First-principles data

Compound, Symmetry, Case, Functional, Surface formation energy [J/m²]
Y3AlSe6, Cmc21, (021) surface, r2SCAN+rVV10, 0.7
MnFeSi2, P21, (102) facet, r²SCAN, 1.9
MgHgSn2P4, I-4, (110) surface, r2SCAN+rVV10, 0.8
Ag8Zn3NiSc4F28, P-1, (01-1) facet, r²SCAN, 0.5